At the OFR2 level, a (001)-oriented surface of tetragonal TaPt2 intermetallic (space group I4/mmm, tetragonal) (12.6 Å thick film) (remark: doubtful: it includes the strain energy of another functional's geometry) shows a surface energy of 2.45 J/m².